Computed values

Crystal & Symmetry & Case & Theory & Outer atoms move out from slab middle (Si) [Å] \\
\hline
tetragonal TiErSi & P4/nmm, No. 129 & (101)-oriented surface, outermost layer a half layer of Si, subsurface Ti & r2SCAN & -0.18 \\